| Formula | Symmetry | Theory | Remark | Result |
|---|---|---|---|---|
| Np2Se5 | P42/nmc | optB86b-vdW+SOC | - | density of states within about 0.4 eV of the Fermi level 1.519 states/eV per atom; largest orbital moment on one atom, in size 3.157 μB |
| Zr4Ni4LiAg | P4/m | HSE03 | doubtful: it includes the strain energy of another functional's geometry | energy of mixing from Zr2Ni2Ag and Zr2Ni2Li in the P4/mbm structure -4.922 meV/atom |